monoclinic Bi$_{4}$AsTe$_{2}$Se$_{2}$Br (space group Cm) was studied in DFT-LDA (remark: doubtful: it includes the strain energy of another functional's geometry), where its energy of mixing ΔE$_{mix}$ (reference states: Bi$_{4}$AsTe$_{4}$Br and Bi$_{4}$AsSe$_{4}$Br, both in space group C2/m) equals 2.328 meV/atom.